compound & symmetry & system & method & remark & result & expt. \\
\hline
Hf4CO3 & P4/mmm & - & LAK & - & mean density of states in a window of roughly ±0.2 eV centred on EF 0.403 states/eV per atom & - \\
Cu6In2N & Fm-3m & on the lattice of Ni6In2N & DFT-PBEsol & - & mean density of states in a window of roughly ±0.2 eV centred on EF 0.475 states/eV per atom & - \\
cubic Lu₃SnC & Pm3̄m & - & optB88-vdW & - & formation energy per atom -0.70 eV atom⁻¹ & - \\
cubic Mg₃Er & Fm3̄m & - & PBEsol+SOC & - & mean density of states in a window of roughly ±0.2 eV centred on EF 2.032 states/eV per atom; highest spin moment of any atom 2.289 μ_B; maximum magnitude of the site-projected orbital moment 3.303 μ_B & - \\
Li5H4F & R-3m & - & DFT-PBEsol & without LO-TO splitting & ω_max(Γ) 1107 cm⁻¹ & - \\
rhombohedral KYIn₂Br₆ & R3 & - & hybrid DFT (HSE06) & without LO-TO splitting & ω_max(Γ) 180 cm⁻¹ & - \\
ZnAgAsO4 & Cmcm & - & DFT (r2SCAN) & without LO-TO splitting & ω_max(Γ) 858 cm⁻¹ & - \\
monoclinic MgZnSeTe & Cc & - & hybrid DFT (HSE06) & - & calculated bandgap 2.71 eV & - \\
Co3N & P-6m2 & - & DFT (r2SCAN) & - & formation energy per atom 0.14 eV atom⁻¹ & Co3N (P6322): formation enthalpy = 8.4 kJ/mol (298 K) \\
hexagonal V₃Cu₄ & P6/mmm & - & hybrid DFT (HSE06) & - & lowest optical phonon frequency at Γ (imaginary shown as negative) 106.2 cm⁻¹ & - \\
Ca6Al2O & C2/m & - & MACE-MPA-0 (machine-learned potential) & - & lowest optical phonon frequency at Γ (imaginary shown as negative) 19.99 cm⁻¹ & - \\
tetragonal Cs₂Na₂Mg₄As₃P & I4mm & - & DFT (r2SCAN) & - & cell volume per atom 28.7 Å³/atom & - \\